{"formula": "RbLiNd2Mo4O16", "sg": "C2/c, #15", "xc": "DFT-r2SCAN", "remark": "4f levels left out", "calculated min. direct gap [eV]": 3.76}
{"formula": "Ba4CoI2O12", "sg": "R-3m, #166", "xc": "DFT-HSE06", "calculated min. direct gap [eV]": 3.09, "calculated band gap including spin-orbit coupling [eV]": 3.01}
{"formula": "Rb3Ru2O6", "sg": "R3, #146", "xc": "DFT-HSE06", "calculated min. direct gap [eV]": 1.58}
{"formula": "Mg2AsN3", "sg": "Cmc21, #36", "xc": "GW (G0W0 from r²SCAN)", "calculated min. direct gap [eV]": 4.76, "quasiparticle weight at the valence band maximum": 0.78, "quasiparticle residue at the bottom of the conduction band": 0.82, "calculated band gap including spin-orbit coupling [eV]": 4.66, "calculated minimum vertical band gap in the presence of SOC [eV]": 4.76}